Simulation summary

Formula & Symmetry & System & Functional & Remark & Result \\
\hline
Pt(MeCp)Me3 adsorbed on GaN(0001), with NH2 on three in four of the top Ga atoms and NH3 on the rest & - & coverage 0.95 per nm², intact & RPBE-D3//r²SCAN+rVV10 & not checked against measurements; the slab has an unscreened polarization field & adsorption energy (negative if bound) -0.61 eV \\
fcc Al Σ5 (210)[001] symmetric tilt grain boundary with Ni segregant & - & interstitial solute, areal density 5.61 nm⁻² & r²SCAN + Landauer transport & this method missed its lab check on pure metals' clean boundaries; may not be converged & specific resistance added to the clean boundary's 0.109 fΩ m²; specific resistance 0.546 fΩ m²; mean electron reflection probability 43.5 %; Landauer conductance per area 0.7974 ×10¹⁵ S/m² \\
alpha-As2Se3 & - & W incorporated on the As sublattice, occupying 4e with 3 Se neighbours at an average 2.43 Å & r²SCAN+rVV10 & this charge state isn't settled & distance from the W atom to its nearest neighbour, Se (charge -1) 2.40 Å; displacement of the W atom from the lattice site (charge -1) 0.91 Å \\
amorphous In-Ga-Zn oxide (In:Ga:Zn = 5:1:6) & - & O atom (neighbours Ga at 1.85 Å (which has 4 O), Zn at 1.97 Å (4 O), Zn at 2.10 Å (4 O), In at 2.24 Å (6 O); 3.59 Å from the defect) at an O vacancy (charge 0; the missing O was bonded to 2 In and 2 Zn; nearest metals In at 1.8 Å, In at 1.9 Å, Zn at 2.0 Å, Zn at 2.6 Å and Ga at 3.7 Å), 1 eV broadening, energy scale calibrated to ZnO's measured peak & r²SCAN with half a core hole & not checked against measurements; a learned potential made the glass & peak cross-section of the O K-edge absorption (1st of 3 peaks) 1.12 Mb; peak cross-section of the O K-edge absorption (2nd of 3 peaks) 1.29 Mb; peak cross-section of the O K-edge absorption (3rd of 3 peaks) 0.41 Mb \\
Cu(P(CH3)3) adsorbed on Al-terminated θ-CuAl2(001) precovered with 10.9 Al per nm² & - & 1.83 nm² cell & optB88-vdW//rev-vdW-DF2 & the same calculation in rev-vdW-DF2 missed its lab check on clean surfaces & formation energy (against Cu(s), CH4(g), PH3(g) and H2(g)) -0.41 eV \\
amorphous GeS2 & - & one CH4 molecule, at one cell's bottleneck, centred 2.02 Å from the nearest atom of the undisturbed glass, closest contact H to S 2.69 Å & r²SCAN on r²SCAN+rVV10 geometries & not checked against measurements; a learned potential made the glass; the top is approximate, as no saddle converged & barrier to permeation (highest point of the easiest path through the glass, relative to the free gas) 0.88 eV; barrier to diffusion (highest point of the easiest path through the glass, relative to the lowest site) 0.75 eV \\
bixbyite In2O3 & - & N incorporated on the O sublattice complexed with Ti incorporated on the In sublattice, charge +3, spin 1/2, on the In site with 6 O at a mean 2.19 Å, about C1 symmetry, nucleus: In with 5 O at 2.10 to 2.16 Å, 3.53 Å from the atom with the most spin & DD-PBE0 on HSE06 geometries & - & quadrupole coupling eQVzz/h of ¹¹⁵In 240 MHz; net spin on the atom (in its Voronoi cell) 0.004 electrons \\
hexagonal TaN & P-6m2, No. 187 & In impurity, chemical-potential range limited by precipitation of the pure elements or by vacancies forming spontaneously, without other compounds as competing phases & DFT-r2SCAN & not checked against measurements & equilibrium activation energy of diffusion as an interstitial, from its most stable site (Ta-rich) 14.05 eV; equilibrium activation energy of diffusion as an interstitial, from its most stable site (N-rich) 16.71 eV \\
In_Si in free-standing monolayer WSi2N4 & - & - & dielectric-dependent range-separated hybrid r²SCAN & an unsure charge correction; such values missed their lab check & transition level above valence band (-1/-2) 2.96 eV; transition level below conduction band (-1/-2) 0.30 eV; transition level relative to the vacuum level (-1/-2) -2.83 eV \\
bare TiN(100) & - & C atom (bonded to 3 H and F) of intact adsorbed CH3F, coverage 0.86 per nm² & r²SCAN ΔSCF on r²SCAN+rVV10 geometries & not checked against measurements & initial-state part of the C 1s shift (relative to C bonded to 3 H and F in gaseous CH3F, after adding the adsorbate-free surface's work function) 0.65 eV \\
hydroxylated hexagonal La2O3(0001), with 10.0 OH per nm² & - & etch step HF(g) → F (on 1 La) + H (on 1 OH), with the surface's La-O parted (HF splitting its H-F bond, starting over La and O), periodic slab with a lateral area of 1.20 nm² & HSE06-D3(BJ)//r²SCAN+rVV10 & not checked against measurements; the surface has many forms, and lower ones may exist; the surface is metastable, as it has a lower form & adsorption energy before reaction (negative if bound) -0.72 eV; reaction energy (from the separated reactants to the product) -1.11 eV \\
bare Pd(111) & - & surface Pd atom (bonded to H and 9 Pd, and to Si of the adsorbate; 0.1 Å above the adsorbate-free surface's top heavy atom) beside reacted SiHCl3 (split into Cl3Si (on Pd) and H (on Pd)), coverage 0.95 per nm² & r²SCAN ΔSCF on r²SCAN+rVV10 geometries & its lab check passed, but had no case like this; other products may be lower & core-level Pd 3d5/2 binding energy (from the Fermi level, calibrated to one measured line) 335.51 eV; core-level Pd 3d5/2 binding-energy shift (relative to the substrate's own line) 0.42 eV; initial-state part of the Pd 3d5/2 shift (relative to the substrate's own line) -0.10 eV; final-state (screening) part of the Pd 3d5/2 shift (relative to the substrate's own line) 0.52 eV \\